First-principles data

optB88-vdW//rev-vdW-DF2 gives the splitting of AlH(CH3)2* into AlH(CH3)* and CH3* on the aluminum-terminated (110) face of Al3Ti already carrying 10.0 adsorbed chlorine atoms per square nanometer (1.4 nm² cell) (remark: this method puts whole depositions too far uphill; the surface itself rearranges; an adsorbed state may be short-lived; the layer rearranges into a lower form than its reference; the layer has a lower arrangement that the search missed; may include a further rebuilding of the surface) an energy of reaction with all species adsorbed separately of 1.04 eV.

binary-encounter-Bethe (BEB) theory on G0W0 levels//ωB97X-D3(BJ) predicts that gaseous Al(OiPr) (name: isopropoxoaluminium) (remark: this method missed its lab check) has a σ_max (total electron-impact ionization) of 13.9 Å².

LAK on r2SCAN geometries gives an In atom (neighbours O at 2.08, 2.13, 2.13, 2.22 and 2.39 Å; nearest metal Zn at 3.13 Å; 2.81 Å from the defect) at an O vacancy with one H 3.2 Å away (charge 0; as H on metal; the missing O was bonded to 3 In and 1 Ga; the metals nearest to the vacant site are In at 1.9 Å, Zn at 2.1 Å, In at 2.3 Å, Ga at 3.0 Å and Ga at 3.5 Å) in reduced-density amorphous InGaZnO4 (ρ = 5.53 g cm⁻³) (remark: a learned potential made the glass; this form is never the stable one in HSE06) an integrated s spin density within the atom's PAW sphere of 0.010 electrons, a p contribution to the atom's net spin in its projector augmented-wave (PAW) sphere of 0.006 electrons and an on-site d spin population (PAW sphere) of 0.001 electrons.

PBEsol on HSE06 geometries predicts that C on B's site next to C on B's site in BN (F-43m) (charge +1, spin 1/2, about Cs symmetry, nucleus: C with 4 N at 1.42 to 1.52 Å, part of the defect, 2.85 Å from the atom with the most spin) has an isotropic ¹³C hyperfine coupling constant of -5.92 MHz, an anisotropic ¹³C HFC A_aniso (A∥ = A_iso + 2A_aniso) of -1.02 MHz and a Voronoi spin population of the atom of 0.009 electrons.

DD-RSH-CAM predicts that interstitial O in GeAsSe (Pnna) (remark: a lower state may be missing; the guest may have taken a host atom's site; this method missed its lab check) has an E(0/+2) - E_VBM of 0.44 eV and an E_CBM - E(0/+2) of 2.03 eV.

HSE06 predicts that Ni substituting for Sn (Ni(Sn)) in rutile stannic oxide (charge -2, spin 1, about D2h symmetry, nucleus: O with 3 Sn at 2.04 to 2.09 Å, 4.69 Å from the atom with the most spin, mean of 2 alike) has a l = 1 component of the spin population in the atom's PAW sphere of 0.002 electrons.

rev-vdW-DF2 predicts that gaseous Fe(C12H28N2)Cl2 (C12H28N2 has SMILES CN(CCN(C)C(C)(C)C)C(C)(C)C) (from the crystal with space group C2/c, 2 formula units per primitive cell) has a μ of 8.00 D, an average Fe–Cl bond length of 2.203 Å and an average Fe–N bond length of 2.233 Å.

ωB97M-V/SMD//B3LYP-D4 predicts that the cleavage of the Ge–Si bond by HF in water for the Ge(SiH3)(OH)2-SiH3 cluster model of SiGe (6 further explicit waters, etchant at 1 mol/L, associative path) (remark: this method missed its lab check; ωB97M-V's barriers for Ge and SiGe are far above those from measured etch rates) has a largest free energy barrier at 25 °C measured from the reactants or any preceding minimum of 146.7 kJ mol⁻¹, a log10 of the Eyring rate constant per bond (s⁻¹) at 25 °C and 1 M etchant of -12.9 and a common logarithm of the per-bond second-order rate constant k2 in L mol⁻¹ s⁻¹ (Eyring theory, 25 °C, infinite dilution) of -12.9.

r2SCAN+rVV10 predicts that an F atom (bonded to As of the surface) of reacted ClF3 (split into Cl (on As), F (on As) and 2 × F (on Ga)) on bare GaAs(110) (coverage 0.74 per nm²) (remark: other products may be lower) has a bond length between adsorbate F and surface As of 1.78 Å and a vertical position with respect to the top non-H surface atom prior to adsorption of 2.8 Å.

r2SCAN + T-matrix and Boltzmann transport predicts that Ru on In's site in bixbyite In2O3 (Ia-3) (S6-symmetric In site, charge +2, 3 unpaired electrons, no free-carrier scattering, 1e20 defects/cm³) (remark: this method missed its lab check on dopants that give free carriers; the defect's scattering is probably a little low; leaves out scattering by the defect's spin or reorientation; the change in the bonds probably reaches beyond the atoms calculated) has an average inverse phonon lifetime due to defects at 0.5 THz of 0.016 ns⁻¹, an average inverse phonon lifetime due to defects at 1 THz of 0.24 ns⁻¹, an average inverse phonon lifetime due to defects at 1.5 THz of 1.3 ns⁻¹, an average inverse phonon lifetime due to defects at 2 THz of 5.1 ns⁻¹, an average inverse phonon lifetime due to defects at 3 THz of 38 ns⁻¹ and an average inverse phonon lifetime due to defects at 4 THz of 65 ns⁻¹.

PBEsol predicts that Sc-doped polar orthorhombic Hf0.5Zr0.5O2 (Pca2₁) with Sc on 12.5% of cation sites and charge-compensating vacancies on 3.12% of O sites ((111) film at +2% biaxial strain, one quasi-random Hf14Zr14Sc4O62 cell, lowest unconstrained path found for polarization reversal in 32 formula units) (remark: not checked against measurements; the polar phase is strongly distorted) has a switching barrier Eb of 6.9 meV per formula unit.

r2SCAN gives B substituting for Al neighboring Hf substituting for Al (B(Al)–Hf(Al)) in 2H-aluminium nitride (in its lowest form at each charge) (remark: the spin is unsure; not checked against measurements) a trace of the relaxation volume tensor for q = -1, EF at the VBM of 5.5 Å³, a trace of the relaxation volume tensor for q = -1, EF at the CBM of -1.2 Å³, a strain derivative of the defect formation energy, dE_f/dε, for biaxial tension in the (001) plane, q = -1, EF at the VBM of -269 meV/%, a lowest slope of formation energy vs. tensile strain among defect orientations, uniaxial stress along [100], charge -1, Fermi level at the valence band maximum of -142 meV/% and a max. dE_f/dε over orientations (uniaxial stress ∥ [100], tensile ε > 0, q = -1, EF = E_VBM) of -36 meV/%.

rev-vdW-DF2 predicts that the reaction cyclo[C(CH3)(SiH2)CHCHCHCH]* → cyclo[C(CH3)(SiH)CHCHCHCH]* + H* on Si-terminated HfSi(210) (axes b < c < a) (remark: this method missed its lab check) has an energy barrier for the surface reaction from the adsorbed initial state of 0.41 eV.

r2SCAN gives vanadium diffusing by the vacancy mechanism in NbAl3 (niobium trialuminide) (No. 139) (on Al's site, paired with a vacancy of Al) a vanadium Bader net charge in the minimum-energy state of 0.40 e, a magnetic moment of V in the lowest-energy state of 0 Bohr magnetons, a relaxation volume in the lowest-energy state of -3.2 Å³, a minimum V-Nb distance in the ground state of 2.68 Å and a minimum V-Al distance in the ground state of 2.79 Å.

r2SCAN on HSE06 geometries predicts that Cr substituting for Ti (Cr(Ti)) in tetragonal strontium titanium oxide (charge +1, spin 1/2, about C1 symmetry, nucleus: O with 1 Ti at 1.83 Å, 1 Cr at 2.11 Å and 3 Sr at 2.67 to 2.78 Å, 2.11 Å from the atom with the most spin) (remark: some of the distortion may be the host's own; in a test radical the isotropic part was over 25% off the all-electron value) has a ¹⁷O hyperfine coupling (Axx + Ayy + Azz)/3 of -3.18 MHz and an axial component of the ¹⁷O hyperfine tensor, (A∥ − A_iso)/2 of -1.66 MHz.

RPBE predicts that Al migration along the hcp Ru (11-24)[1-100] symmetric tilt GB (remark: the same calculation in r2SCAN missed its lab check) has an energy of substitutional Al relative to the lowest-energy Al configuration there of 0.00 eV, a relative energy of the substitutional Al–vacancy pair on Ru sites, referenced to the most stable Al state there of 1.24 eV and a relative stability of the Al interstitial/interstitialcy (energy above the lowest-energy Al state there) of 0.46 eV.